pyrochlore Er2Ti2O7 was studied in HSE06 with spin-orbit coupling where it matters, over all directions (remark: without spin-orbit coupling), where its CBM effective mass equals 1.12 m0.

Within an optimally tuned hybrid (PBE-based), LaWN3 (R3c) is found to have a tuned fraction of short-range exact exchange of 10.0 % and a WF spread Ω for the orbital used to tune the hybrid of 2.38 Å².

A neutral V_Sr center in SrYPd2 (P2_1/m, #11) was studied in r2SCAN+rVV10, where its change in net spin moment caused by a single vacancy equals 0.00 μB.

A (0001) slab of BiRu2O6 (P-31m, #162) was studied in DFT-r2SCAN, where its surface energy per unit area equals 0.66 J/m^2.